First-principles data

Q: What does PET-OMat-S (machine-learned potential) give for In$_{2}$Fe$_{2}$CSe (P4mm) (-0.8% biaxial strain in the (001) plane)?
A: The atomic volume is 18.3 Å^3/atom.

Q: What does DFT-LDA give for LaLuAl$_{2}$O$_{6}$ (I$\bar{4}$2m)?
A: The theoretical direct gap E$_{g}$,dir is 3.774 eV.

Task: estimate the PBEsol+D3(BJ) result for AlB$_{2}$N$_{3}$ (P$\bar{6}$m2) (at 6 GPa).
Answer: atomic volume 8.9 Å^3/atom

Q: What does DFT (PBEsol) give for RuRh$_{3}$ (P6$_{3}$/mmc)?
A: The theoretical electronic band gap is 0.00 eV.

Q: What does PBEsol+SOC give for ZrSiGe$_{2}$ (R3m)?
A: The mean carrier speed at the Fermi energy is 2.035 10⁵ m/s.

Q: What does DFT (PBEsol) give for Ru$_{5}$Ir (P$\bar{6}$m2) (+0.8% uniaxial strain along [1-100])?
A: The mean ε$_{trans}$ is -0.182 %.

Task: estimate the PET-MAD-S 1.6 (machine-learned potential) result for Zr$_{5}$Al$_{2}$C$_{3}$ (R$\bar{3}$m).
Answer: atomic volume 16.6 Å^3/atom

Q: What does PET-MAD-S 1.6 (machine-learned potential) give for an isolated sheet of MoSeTe (+1% biaxial strain in its plane)?
A: The wavenumber of the lowest-lying optical phonon at the Brillouin zone centre (negative if imaginary) is 128.1 cm⁻¹.

Q: What does SevenNet-0 (machine-learned potential) give for W$_{3}$MoGeSi$_{7}$ (I4mm) (-3% biaxial strain in the (110) plane)?
A: The strain energy per atom is 22.86 meV per atom and the average in-plane normal stress (+ tensile, − compressive) is -8.912 GPa.

Task: estimate the PET-MAD-S 1.6 (machine-learned potential) result for YMg$_{2}$ (P6/mmm) (remark: without LO-TO splitting).
Answer: ω$_{max}$(Γ) 246 cm⁻¹

Task: estimate the MACE-MPA-0 (machine-learned potential) result for an isolated sheet of TaWS$_{4}$ (+1.5% uniaxial strain in its plane, at right angles to a shortest lattice vector).
Answer: strain energy per atom 2.239 meV per atom and uniaxial stress (tension positive) 1.538 N/m

Q: What does PET-OMat-S (machine-learned potential) give for Cr$_{3}$MoO$_{12}$ (I4mm)?
A: The wavenumber of the lowest-lying optical phonon at the Brillouin zone centre (negative if imaginary) is -296.8 cm⁻¹.